strained Si0.75Ge0.25(001)-(2×1):H, lattice-matched in plane to Si (strain −1.0%), reaction Si3H8(g) + H* → SiH3* + Si2H6(g) (exchange with a surface group; the molecule's Si atom gives one of its own H atoms to the leaving group, and takes the surface's) at a surface Si atom, 2.36 nm² cell; r2SCAN+rVV10 (remark: one random arrangement of the alloy); ZPE shift of the forward reaction barrier, from the adsorbed state: -0.08 eV; ΔZPE of the transition state relative to the separated reactants: -0.05 eV; ΔE_ZPE of adsorption, prior to reaction: 0.04 eV; ZPE correction to the reaction energy, separated reactants → separated products: 0.00 eV
dissociative electron attachment to gas-phase CClI2 yielding CI2⁻ + Cl; ωB97M-V//ωB97X-D3(BJ) (remark: not checked against measurements); thermochemical threshold at 0 K: 0.97 eV
Si nitride Si-N scission by HF (Si(NH2)F2-NH2 cluster, aqueous phase), 3 further explicit waters, etchant at 1 mol/L, associative path; ωB97M-V/C-PCM//B3LYP-D4 (remark: this method missed its lab check); G_rel of the 3rd intermediate (adduct, T = 25 °C, zero at isolated reactants): -47.9 kJ/mol; TS4 Gibbs free energy w.r.t. reactants at infinite separation (Si–F bond making, 25 °C): -18.2 kJ/mol; free energy ΔG of the fourth reaction intermediate referenced to infinitely separated reactants (adduct, 25 °C): -108.9 kJ/mol; ΔG of TS5 (Si–N cleavage) vs. separated reactants at 25 °C: -59.1 kJ/mol; product-complex free energy at 25 °C, referenced to the free reactants: -76.0 kJ/mol
Ru(0001) with an adatom, reaction Ru* + 2 HCl(g) + CO(g) → RuCl2(CO)(g) + H2(g) at the added Ru atom (originally bonded to 3 Ru), 1.57 nm² cell; r2SCAN+rVV10 (remark: not checked against measurements; another spin state is close in energy); ΔE_rxn per atom removed (overall reaction): -0.53 eV
a-HfO2 (6.7 OH/nm²), reaction ZrCl4 → ZrCl3* + Cl*, 1.19 nm² cell; optB88-vdW//r2SCAN+rVV10 (remark: r2SCAN+rVV10 missed its lab check on barriers; includes a surface proton's move; one patch of a glass that a learned potential made); activation barrier from the adsorbed state: 0.88 eV
surface-bound SiCl3N(CH3)2 on IrSi (011) in the b < a < c axis setting, Si-terminated; detailed balance with unit sticking on r2SCAN+rVV10//rev-vdW-DF2 (remark: the same calculation in rev-vdW-DF2 missed its lab check on binding energies); lg(k_des/s⁻¹) at T = 200 °C: 5.6; lg(k_des/s⁻¹) at T = 300 °C: 7.8; lg(k_des/s⁻¹) at T = 400 °C: 9.4
CH3CC + O → CH2CC + OH reaction with all species adsorbed on Mo(321); harmonic transition-state theory on r2SCAN+rVV10//rev-vdW-DF2 (remark: the same calculation in rev-vdW-DF2 missed its lab check on barriers); base-10 logarithm of the per-site forward rate constant in s⁻¹ at 200 °C and unit coverages: -2.8; base-10 logarithm of the per-site forward rate constant in s⁻¹ at 300 °C and unit coverages: -0.1; base-10 logarithm of the per-site forward rate constant in s⁻¹ at 400 °C and unit coverages: 1.8; base-10 logarithm of the per-site reverse rate constant in s⁻¹ at 300 °C and unit coverages: 4.2
gaseous Mo(OAc)3⁺, triplet, cation of: tris(acetato)molybdenum; B2GP-PLYP-D3(BJ)//ωB97X-D3(BJ) (remark: the singlet is spin-contaminated, so the true gap is probably about twice this); relative electronic energy of the singlet (triplet = 0): 0.41 eV
a-InGaZnO (In:Ga:Zn = 10:1:1), In atom (neighbours O at 2.12, 2.18, 2.19, 2.19 and 2.44 Å; H at 1.78 Å; nearest metal Ga at 3.19 Å; 1.78 Å from the defect) at interstitial H (charge -1; as H on metal; nearest metals In at 1.8 Å, In at 2.0 Å, Ga at 3.2 Å, In at 3.3 Å and Zn at 3.5 Å); HSE06 ΔSCF on r2SCAN geometries (remark: not checked against measurements; a learned potential made the glass; usually not the lowest form at this charge; without the cell's charged background, about 0.2 eV higher per unit of positive charge); In 3d core-level shift (CLS) from the mean In binding energy in the pristine film: -0.33 eV
thermal ALD of Al3Ti on Al-terminated Al3Ti(110) from Ti(N(CH3)2)3Cp, then Al(C2H5)3, doses: 10 Pa for 2 s then 100 Pa for 10 s, with 5 s purges; a mean-field microkinetic model on rev-vdW-DF2 (worse than guessing on published processes) (remark: this model missed its lab check; the model has no sink for the precursor's carbon, so any that stays limits growth; saturation is unsure, as dense layers rebuild the surface; no growth of Al3Ti, with solid TiC favoured; that may be false, as this functional puts deposition too far uphill; not yet steady); net Al gain per ALD cycle at a substrate temperature of 400 °C: 0.00 atoms/nm²; net Ti gain per ALD cycle at a substrate temperature of 400 °C: 0.00 atoms/nm²
SiI3 adsorbed on the Si-terminated HfSi(210) surface (b < c < a); r2SCAN+rVV10//rev-vdW-DF2 (remark: the same calculation in rev-vdW-DF2 missed its lab check; an adsorbate has partly split; some starts fell apart, so it may be short-lived); formation energy (gas-phase references: HI, SiH4, H2): -4.63 eV
calcium and zirconium co-doped GaN, rocksalt phase, at 8.33% and 8.33% of the cation sites, respectively, stress-free, one quasi-random Ga40Ca4Zr4N48 cell; r²SCAN (remark: the same calculation in r2SCAN+rVV10 missed its lab check); total energy relative to the wurtzite structure: 639.2 meV per formula unit
a-SiCN:H with 39 at.% H (modeled as Si36N22C28H54), reaction Si-N + HBr → Si-Br + H-N of one molecule with one Si-N bond, at one 1.77 Å bond picked as typical, with the attacked Si bonded to 1 N and 3 C, and the leaving N to 3 Si at angles of 113° and 119° to the bond; PBE0-D3(BJ) on r2SCAN+rVV10 geometries (remark: the glass is a bond-switching model; the molecule is no longer intact at the start); calculated Eg (supercell, Γ, pre-reaction complex): 5.31 eV
the reaction CH3CH2CH2* → CH3CHCH2* + H* on W(110); rev-vdW-DF2 (remark: this method missed its lab check); activation energy from the adsorbed reactant: 0.24 eV
β-silicon nitride, substitutional arsenic impurity at the silicon site, net spin 1 μB at charge 0 and 0 μB at charge -1, in a metastable form at charge 0; DD-r2SCAN + one-dimensional multiphonon theory with HSE06 coupling (remark: it has rearranged away from the named sites; one charge is never the lowest (negative U); from an extrapolated curve; other routes probably dominate; near or past the s-wave limit, so it only shows fast capture; such values missed their lab check badly, and real capture can be far faster); σp (direct multiphonon, 300 K, q = -1): 5.4e-17 cm²
clean TiN(100), reaction [C5H7O2]* + WF6 → F* + [C5H7O2]WF5* at a full inhibitor layer of acetylacetone (enol) (bound by Hacac → C5H7O2* + ½ H2; 3.4 per nm²), less one molecule per cell,, 1.78 nm² cell, gas at 10 Pa; transition-state theory on rev-vdW-DF2//r2SCAN+rVV10 (remark: not checked against measurements; from a constrained structure, not a true saddle; its electronic state is in doubt; other bonds change too; the adsorbed precursor is ionized, so this holds only at about one per cell; with estimated vibrations); log10 of the net rate per site in s⁻¹ at 250 °C, for this reaction in the absence of competing ones: 0.1; log10 of the net rate per site in s⁻¹ at 400 °C, for this reaction in the absence of competing ones: 0.2; log10 of the net rate per site in s⁻¹ at 550 °C, for this reaction in the absence of competing ones: 0.2
c-indium oxide, iron-vacancy pair (Fe(In)–V(In)), in the lowest form on its migration path; r²SCAN (remark: a rival form or path lies close; the supercell may bias an open shell's anisotropy; not checked against measurements); min eig(Pij), elastic dipole tensor, q = -3, EF − E_VBM = 0 (positive for expansion): -0.7 eV; intermediate principal value of the force dipole tensor (elastic dipole, positive for dilation of the crystal) in the -3 charge state, EF at the valence band top: -0.2 eV; highest principal component of the elastic dipole tensor, P_max (charge state -3, Fermi level at the valence band maximum, positive for expansion of the host): 5.7 eV
the reaction CHNH2* → CHNH* + H* on Al/Ir-terminated IrAl(110); r2SCAN+rVV10//rev-vdW-DF2 (remark: not checked against measurements); reaction energy at infinite separation of the adsorbed species: -0.34 eV
charge-compensated Al/Ti co-doped polar orthorhombic HfO2 (Pca2_1) with Al on 6.25% and Ti on 3.12% of cation sites and vacancies on 1.56% of O sites, stress-free, one quasi-random Hf29Al2TiO63 cell, uniform polarization reversal through the tetragonal structure; LDA (remark: not checked against measurements; the tetragonal structure is distorted); polarization reversal barrier: 66.8 meV per formula unit; energy offset of the reversed-polarization state from the starting state, without dopant migration: 40.2 meV per formula unit; ½ΔP on switching, c-axis component: 49.0 μC cm⁻²
antipolar Pbca ZrO2 co-doped with 6.25% La and 3.12% Si on the cation sublattice and charge-compensated by 1.56% vacancies on the O sublattice, stress-free, one quasi-random Zr29La2SiO63 cell; r²SCAN (remark: not checked against measurements); smallest pseudocubic lattice constant: 5.094 Å; intermediate pseudocubic lattice parameter: 5.146 Å; longest pseudocubic lattice constant: 5.282 Å
gas-phase reaction YCl2Br → YCl2 + Br; ωB97M(2)//PBE0-D3(BJ) (remark: not checked against measurements); bond dissociation enthalpy (BDE) at 298 K: 444.5 kJ/mol
gaseous SiCl3OCH(CH3)2; PBE0-D3(BJ); molecular dipole: 2.27 D; energy of the highest occupied molecular orbital (HOMO): -8.84 eV; calculated HOMO–LUMO separation: 8.42 eV; zero-point correction: 275.2 kJ/mol; Sm° (T = 298 K): 432 J/(mol K)
gas-phase dissociation SiMe3(tBu)⁺ → SiMe2(tBu) + CH3⁺; ωB97M-V//ωB97X-D3(BJ) (remark: not checked against measurements); D(0 K): 5.52 eV
gaseous WCl2Br3, name: tribromodichlorotungsten; ωB97M-V//ωB97X-D3(BJ); cation energy change on optimisation from the neutral molecule's geometry: -0.18 eV; change in anion energy upon geometry optimization from the neutral structure: -0.33 eV